First-principles data

[r²SCAN+rVV10] bare, unpassivated (001) surface of the monoclinic polymorph of HfO2, surface O atom (bonded to 2 Hf, and to N of the adsorbate; 0.3 Å below the adsorbate-free surface's top heavy atom) beside intact adsorbed N2O, θ = 0.95 nm⁻² (remark: the surface is metastable, as it has a lower form): smallest bond length d(O–Hf) = 2.24 Å, maximum O–Hf bond length = 2.29 Å, O–N bond length to the adsorbate = 1.39 Å